DFT results

BaAuSi in P6̄m2, #187 was studied in r2SCAN, where its real dielectric function ε1(633 nm) equals -5.6 and its imaginary part of the relative permittivity at 633 nm equals 12.
Sc2Pt4AlGe in Amm2 was studied in r2SCAN, where its real dielectric function ε1(633 nm) equals 8.3 and its imaginary part of the relative permittivity at 633 nm equals 21.
Within r2SCAN, HfMnNiAl5 in I4mm is found to have a real dielectric function ε1(633 nm) of 1.9 and an imaginary part of the relative permittivity at 633 nm of 26.
Mo₂Ru₅SiB₂ in P4/mbm, #127 was studied in r2SCAN, where its real dielectric function ε1(633 nm) equals 6.8 and its imaginary part of the relative permittivity at 633 nm equals 32.
Within r2SCAN, Sc₂GeP in R3̄m, #166 is found to have a real dielectric function ε1(633 nm) of 5.8 and an imaginary part of the relative permittivity at 633 nm of 19.
Within r2SCAN, ZrTi₂Co in Cmcm, #63 is found to have a real dielectric function ε1(633 nm) of 5.8 and an imaginary part of the relative permittivity at 633 nm of 27.
Ba₂Au₅Ge in Imm2, #44 was studied in r2SCAN, where its real dielectric function ε1(633 nm) equals 0.00 and its imaginary part of the relative permittivity at 633 nm equals 12.
Pd₄Au₃Ge in I4/mmm, #139 was studied in r2SCAN, where its real dielectric function ε1(633 nm) equals -6.9 and its imaginary part of the relative permittivity at 633 nm equals 18.
Within r2SCAN, Ca₂Ag₄Al₅ in Fmmm, #69 is found to have a real dielectric function ε1(633 nm) of -5.0 and an imaginary part of the relative permittivity at 633 nm of 20.
Within r2SCAN, Mn₄CoRu in Cmmm, #65 is found to have a real dielectric function ε1(633 nm) of 2.5 and an imaginary part of the relative permittivity at 633 nm of 33.
SrMgCuGe₂ in I4̄m2, #119 was studied in r2SCAN, where its real dielectric function ε1(633 nm) equals 2.8 and its imaginary part of the relative permittivity at 633 nm equals 15.
Within r2SCAN, Ti₄GaC₃ MAX phase is found to have a real dielectric function ε1(633 nm) of 4.2 and an imaginary part of the relative permittivity at 633 nm of 24.
Hf4Cu2Zn5 in P2/m was studied in r2SCAN, where its real dielectric function ε1(633 nm) equals -6.1 and its imaginary part of the relative permittivity at 633 nm equals 18.
Within r2SCAN, YAg₈Al₄ in I4/mmm, #139 is found to have a real dielectric function ε1(633 nm) of -11 and an imaginary part of the relative permittivity at 633 nm of 14.
Within r2SCAN, Ca₅LaMg₆ in Immm, #71 is found to have a real dielectric function ε1(633 nm) of -6.0 and an imaginary part of the relative permittivity at 633 nm of 11.
Within r2SCAN, V₃Ge in P4/mmm, #123 is found to have a real dielectric function ε1(633 nm) of 2.6 and an imaginary part of the relative permittivity at 633 nm of 32.
Within r2SCAN, Zr₃Si in I4/mmm, #139 is found to have a real dielectric function ε1(633 nm) of -2.2 and an imaginary part of the relative permittivity at 633 nm of 22.
Sr₄PdCu₃ in Pmm2, #25 was studied in r2SCAN, where its real dielectric function ε1(633 nm) equals -7.1 and its imaginary part of the relative permittivity at 633 nm equals 12.
Within r2SCAN, CaMg₂Zn₉ in R3̄m, #166 is found to have a real dielectric function ε1(633 nm) of -11 and an imaginary part of the relative permittivity at 633 nm of 40.
Within r2SCAN, Gd₂Pd₆Si in R3̄m, #166 is found to have a real dielectric function ε1(633 nm) of 3.6 and an imaginary part of the relative permittivity at 633 nm of 21.
Th₅Sn₃ in P6₃/mcm, #193 was studied in r2SCAN, where its real dielectric function ε1(633 nm) equals -1.5 and its imaginary part of the relative permittivity at 633 nm equals 23.
Within r2SCAN, LuMgAu2 in Fm-3m is found to have a real dielectric function ε1(633 nm) of -13 and an imaginary part of the relative permittivity at 633 nm of 4.6.
MgZrAs in P4/nmm was studied in r2SCAN, where its real dielectric function ε1(633 nm) equals 6.5 and its imaginary part of the relative permittivity at 633 nm equals 13.
Within r2SCAN, Y3CuAu2 in P-3m1 is found to have a real dielectric function ε1(633 nm) of -3.8 and an imaginary part of the relative permittivity at 633 nm of 5.2.